Compound & System & Theory & Remark & Barrier for 10 Å migration out of its deepest site [eV] \\
\hline
an extra Ni atom in amorphous Ga2O3 & charge +2, mean over cells & PBEsol on r2SCAN geometries & not checked against measurements; a learned potential made the glass & 2.50 \\
added Ni atom in a-Si$_{4}$O$_{5}$N$_{2}$ & charge q = +1, average of all cells & r²SCAN & not checked against measurements; a learned potential made the glass & 1.84 \\
added Mo atom in a-ZrO$_{2}$ & charge q = 0, average of all cells & r²SCAN & not checked against measurements; a learned potential made the glass; an electronic state is unsure & 3.34 \\
an extra Ir atom in amorphous Y2O3 & charge 0, mean over cells & PBEsol on r2SCAN geometries & not checked against measurements; a learned potential made the glass & 2.89 \\